Computed values

rhombohedral Ba2NdSbO6 (space group R-3), at 300 K / r2SCAN / frequency below which heat is carried (50%): 129 cm-1 / frequency below which heat is carried (90%): 399 cm-1
UO2(SeO3) (space group P21/m), electrons / r2SCAN with spin–orbit coupling (remark: The electrons are so heavy that they may hop rather than move in bands, which the calculation assumes) / Seebeck coefficient at 600 K (doping 1e+18 per cm³): -851 μV/K / Seebeck coefficient at 600 K (doping 1e+19 per cm³): -652 μV/K / Seebeck coefficient at 600 K (doping 1e+20 per cm³): -454 μV/K / Seebeck coefficient at 600 K (doping 1e+21 per cm³): -253 μV/K
hexagonal Ba3CrN3 (space group P63/m) / HSE06 with spin–orbit coupling / undoped Seebeck coefficient (a, 300 K): -17 μV/K / undoped Seebeck coefficient (a, 600 K): -39 μV/K / undoped Seebeck coefficient (a, 900 K): -60 μV/K / undoped Seebeck coefficient (c, 300 K): -12 μV/K / undoped Seebeck coefficient (c, 600 K): -15 μV/K / undoped Seebeck coefficient (c, 900 K): -20 μV/K
tetragonal CuMnTeO6 (space group P42nm) / r2SCAN+U / mean on site force constant (Cu): 230 N/m / mean on site force constant (Mn): 360 N/m / mean on site force constant (Te): 578 N/m / mean on site force constant (O): 210 N/m